DFT results

r2SCAN run on Y6PdAs2Se3 (C2/m, No. 12) finished: colour parameter L* = 55, CIELAB a* (+ red, − green) = -3, b* value = -5, chroma (C*_ab) = 6
r2SCAN+rVV10 run on Ga4SnSe7 (Pc, No. 7) finished: average volume of gallium atoms by Bader partitioning = 14.4 Å3, average volume of tin atoms by Bader partitioning = 32.1 Å3, average volume of selenium atoms by Bader partitioning = 32.4 Å3
r2SCAN run on ZnNbF6 (P-1) finished: minimum Nb–F interatomic distance = 1.96 angstrom, minimum Zn–F interatomic distance = 2.00 angstrom
r2SCAN run on YAgAl2 (R-3m, No. 166) finished: enthalpy of formation = -0.46 eV per atom
GW (G0W0@r2SCAN) run on CaSiTeO6 (P312, No. 149) finished: calculated band gap = 6.60 eV
r2SCAN run on AcScIrO6 (P312, No. 149), Ir-193 Mossbauer data finished: δ(Ir) relative to metallic Ir = 0.85 mm/s
r2SCAN run on Rb2AgYF6 (P2_1/c, No. 14) finished: mean Bader charge on rubidium atoms = 0.91 e, mean Bader charge on silver atoms = 0.79 e, mean Bader charge on yttrium atoms = 2.35 e, mean Bader charge on fluorine atoms = -0.83 e
r2SCAN run on Y2FeNiSi4 (Amm2, No. 38) finished: mean Bader charge on yttrium atoms = 1.69 e, mean Bader charge on iron atoms = -0.69 e, mean Bader charge on nickel atoms = -0.97 e, mean Bader charge on silicon atoms = -0.43 e
r2SCAN+rVV10 run on SrSn4Se8 (R-3m, No. 166) finished: shear modulus μ = 16.0 GPa, E = 40.1 GPa, Poisson ratio (ν) = 0.25, density = 5.01 g/cc, incompressibility K = 24.4 GPa, elastic anisotropy index Aᵁ = 0.98
r2SCAN run on Y6Ni2S (P2_1/c, No. 14) finished: site-resolved magnetic moment (Ni) = 0.09 μB
r2SCAN run on Pd2AgAl3 (P4/mmm, No. 123) finished: bulk modulus = 146 GPa
r2SCAN+rVV10 run on C18H30Ag6N4O18S2 (P-1, No. 2) finished: bulk/shear modulus ratio = 2.87, longitudinal sound velocity = 3.57 km/s, v_t = 1.74 km/s, mean sound speed = 1.96 km/s, Debye temp. = 275 K, minimum phonon thermal conductivity = 0.87 W/mK